Calculated properties

We ran RPBE//rev-vdW-DF2 on the reaction Ru(PhEt)(chd)* → Ru(PhEt)* + chd* on Ru(10-15) precovered with 1.2 PhEt per nm² (1.69 nm² cell, PhEt: ethylbenzene, chd: 1,3-cyclohexadiene) (remark: an adsorbate's ring lies on the surface, and has nearly left its metal; close to its periodic image, so may depend on the cell's size) and found that its activation energy from the adsorbed reactant is 0.35 eV.

We ran HSE06+D3(BJ) on the F-decorated V_S near the interface between amorphous HfO<sub>2</sub> and monolayer MoS<sub>2</sub> (1.5 Å into the monolayer MoS2 from interface 1) (remark: one site in one model; this method missed its lab check) and found that its isotropic Mo-95 hyperfine coupling constant of the atom with the largest spin density, charge state -2 is 74.7 MHz.

We ran r²SCAN+rVV10 on the reaction La(CH3COO)* + Cl* + CH3COOH(g) → La(CH3COO)2* + HCl(g) at a top La atom (originally bonded to 8 Cl) on LaCl3(10-10) (1.96 nm² cell) (remark: not checked against measurements) and found that its ligand uptake energy (negative = exothermic) is -0.17 eV.

We ran PBEsol on diffusion of the pair of substitutional S and a vacancy on Ni sites in bulk fluorite NiSi2 (remark: not checked against measurements; the defect's lowest form includes an antisite, and might come apart; a path might leave an antisite behind) and found that its E<sub>mig</sub> is 2.31 eV.

When the B<sub>Mg</sub>–Ti<sub>Mg</sub> complex in MgO (charge +2, spin 1/2, about C1 symmetry, nucleus: Ti with 6 O at 1.97 to 2.15 Å, part of the defect and with the most spin) is calculated with DD-PBE0 on HSE06 geometries (remark: transition-metal guests' couplings missed their lab check; much of the isotropic part may be the PAW potential's error; the orbital term is left out, and may be large), the ⁴⁷Ti isotropic hyperfine coupling constant is 45.2 MHz.

We ran r2SCAN on Ti substituting for Si at the coincidence interface of tetragonal WSi<sub>2</sub>(110) with Ta-terminated WC-type TaN(0001) (substituting on the most open Si site, one solute atom per 0.71 nm², matched at 4:9 surface cells, rotated by 0.2°, TaN strained by 3.1% and 2.3%) (remark: not checked against measurements; an idealized interface, with no sites tried inside the TaN) and found that its solute binding energy relative to a substitutional site in bulk WSi<sub>2</sub>, negative if bound is -1.08 eV.

We ran ωB97X-D3(BJ) on RhH(PF<sub>3</sub>)<sub>3</sub> + HCl → RhH<sub>2</sub>Cl(PF<sub>3</sub>)<sub>3</sub> (gas phase, oxidative addition) and found that its chlorine–hydrogen distance across the broken bond in the product is 2.99 angstrom, its MBO of the broken Cl–H bond in the product is 0.00, its product Rh-Cl bond length (bond formed by the reaction) is 2.42 angstrom, its Mayer bond order (MBO) of the newly formed Rh–Cl bond in the product is 0.80, its product Rh-H bond length (bond formed by the reaction) is 1.58 angstrom and its Mayer bond order (MBO) of the newly formed Rh–H bond in the product is 0.79.

When the S<sub>C</sub>–Va<sub>C</sub> complex in diamond (C) (charge -1, spin 1/2, about D3d symmetry, nucleus: C with 4 C at 1.53 to 1.55 Å, 4.08 Å from the atom with the most spin, mean of 12 alike) is calculated with PBEsol on HSE06 geometries, the ¹³C Fermi contact term a is 4.72 MHz, the b(¹³C) (where A∥ = a + 2b) is 0.40 MHz and the Voronoi atomic spin population ρ is 0.003 electrons.

When the Co-S pair (Co on Cu's site and S on Cu's site) in Cu (space group Fm-3m) (108-site supercell, 2.36 Å apart, on lattice sites 2.53 Å apart, sharing 4 host neighbours) is calculated with PBEsol on rescaled r²SCAN geometries (remark: the same calculation in r2SCAN missed its lab check on indium's pairs in Cu and Ag), the E<sub>b</sub> (positive if bound) is 0.190 eV.

We ran r2SCAN on an O atom (bonded to 2 In and 1 Ga; to 3 In and 1 Ga without the defect; 2.70 Å from the defect) at two interstitial H from a split H2 (charge 0; as one H on metal and a hydroxyl; the metals nearest to either H are In at 1.7 Å, Ga at 2.5 Å, In at 2.7 Å, In at 2.8 Å and In at 3.0 Å) in amorphous indium-gallium oxide (2:1 In:Ga) (remark: such values missed their lab check; a learned potential made the glass) and found that its electric quadrupole coupling constant C_Q of the O-17 nucleus is 3.48 MHz and its electric-field-gradient (EFG) asymmetry η is 0.54.

When the reaction O-H* + O-Ta(NtBu)(NEt2)2* → (O)2Ta(NtBu)(NEt2)* + HNEt2 (later ligand exchange; following O-H* + Ta(NtBu)(NEt2)3 → O-Ta(NtBu)(NEt2)2* + HNEt2; the grafted Ta is bonded to one O and one OH of the surface) on hydroxylated hexagonal La2O3(0001), with 10.0 OH per nm² (1.20 nm² cell) is calculated with transition-state theory on RPBE//r²SCAN+rVV10 (remark: r2SCAN+rVV10 missed its lab check on barriers; may be largely strain; other bonds change too), the common logarithm of the reaction rate constant over the barrier (s⁻¹) at T = 100 °C is 2.9, the common logarithm of the reaction rate constant over the barrier (s⁻¹) at T = 200 °C is 4.9, the common logarithm of the reaction rate constant over the barrier (s⁻¹) at T = 300 °C is 6.2 and the common logarithm of the reaction rate constant over the barrier (s⁻¹) at T = 400 °C is 7.2.

When the band of the Si-H stretch of SiH bonded to three Si (the lower in wavenumber of 2 such; one mode per cell) at the reacting site after the step GaCl3(g) → GaCl2* + Cl* (at two bonded surface atoms (bare Si and bare Si)) on Si(110) covered with hydrogen except at the reacting site (1.3 nm² cell) is calculated with PBEsol (remark: the product may have lower forms), the bond length averaged over the stretching bonds is 1.513 angstrom.